DFT results

Crystal  System  Theory  Remark  Core-electron binding energy shift ΔCEBE of O 1s from the O mean in the defect-free film [eV]
glassy InGaZnO$_4$  O atom (neighbours Zn at 1.92 Å (which has 4 O), Ga at 1.94 Å (4 O), Zn at 1.96 Å (4 O); 2.64 Å from the defect) at an O vacancy holding one H (charge -1; as H on metal; the missing O was bonded to 2 Ga and 1 Zn; nearest metals Ga at 1.9 Å, Zn at 2.1 Å, Ga at 2.7 Å, Ga at 3.1 Å and Zn at 3.4 Å)  HSE06 ΔSCF on r²SCAN geometries  not checked against measurements; a learned potential made the glass; it may ionize in a larger cell; metals trap two of the electrons, and in HSE06 such forms are almost never as stable as charge +1; without the cell's charged background, about 0.2 eV higher per unit of positive charge  -1.20